Simulation summary

Compound  System  Theory  Remark  Mean phonon-defect scattering rate at 2 THz (force-constant perturbation only) [ns⁻¹]  Mean phonon-defect scattering rate at 3 THz (force-constant perturbation only) [ns⁻¹]  Mean phonon-defect scattering rate at 4 THz (force-constant perturbation only) [ns⁻¹]  Mean phonon-defect scattering rate at 6 THz (force-constant perturbation only) [ns⁻¹]  Mean phonon-defect scattering rate at 8 THz (force-constant perturbation only) [ns⁻¹]  Mean phonon-defect scattering rate at 12 THz (force-constant perturbation only) [ns⁻¹]
4H-carborundum  Zr atom occupying a C lattice site, 4H crystal with 1E20 cm-3 defects of charge +1 and spin 2S = 1, Zr sitting off the k-type C lattice site, carrier-phonon scattering omitted  PBEsol (partly with r2SCAN force constants) + T-matrix and Boltzmann transport  the same calculation in r2SCAN missed its lab check on dopants that give free carriers; the defect's scattering is probably a little low; leaves out scattering by the defect's spin or reorientation; from a small supercell, whose images affect the defect strongly  0.44  2.4  8.8  160  220  230